First-principles data

When trigonal Li₃LaBi₂ (space group P3̄m1, #164) (+1% biaxial strain parallel to (0001)) is calculated with PET-OMat-S (machine-learned potential) (remark: without LO-TO splitting), the top zone-centre optical mode is 327 cm-1. We ran PET-OMAD-S (machine-learned potential) on cubic OsO₃ (space group Pm3̄m, #221) (remark: without LO-TO splitting) and found that its top zone-centre optical mode is 723 cm-1. We ran MACE-MPA-0 (machine-learned potential) on AlB2-type VB₂ (-3% biaxial strain parallel to (0001)) (remark: without LO-TO splitting) and found that its top zone-centre optical mode is 1004 cm-1. When orthorhombic Ru₃NiSi₈ (space group Pmmm, #47) is calculated with MACE-MPA-0 (machine-learned potential) (remark: doubtful: it relaxed to a cell whose proportions differ from the given one's by over 8%; without LO-TO splitting), the top zone-centre optical mode is 395 cm-1. When cubic KCdCl₃ (space group Pm3̄m, #221) is calculated with GGA-PBE (remark: without LO-TO splitting), the top zone-centre optical mode is 233 cm-1. When cubic InFeO₃ (space group Pm3̄m, #221) is calculated with GGA-PBEsol (remark: without LO-TO splitting), the top zone-centre optical mode is 621 cm-1. We ran GGA-PBEsol on tetragonal NaVO₂S (space group P4/mmm, #123) (in the NaTaO₂S lattice) (remark: without LO-TO splitting) and found that its top zone-centre optical mode is 408 cm-1. We ran PBE+D3(BJ) on 1T-SnSe2 (space group P-3m1) (+3% uniaxial strain along [1-100]) (remark: without LO-TO splitting) and found that its top zone-centre optical mode is 233 cm-1. When L12-ordered Au₃Cu ([001] axis strained by +2%, remaining dimensions unchanged) is calculated with PET-OMAD-S (machine-learned potential) (remark: without LO-TO splitting), the top zone-centre optical mode is 156 cm-1. We ran MACE-MPA-0 (machine-learned potential) on Mn2Ni5 (space group Immm) (remark: without LO-TO splitting) and found that its top zone-centre optical mode is 238 cm-1. We ran MACE-MPA-0 (machine-learned potential) on hexagonal LiHgC₁₂ (space group P6/mmm, #191) (remark: doubtful: it relaxed to a cell whose proportions differ from the given one's by over 8%; without LO-TO splitting) and found that its top zone-centre optical mode is 1423 cm-1. When rhombohedral Ca₃ZnO₄ (space group R3̄m, #166) is calculated with GGA-PBE (remark: without LO-TO splitting), the top zone-centre optical mode is 525 cm-1.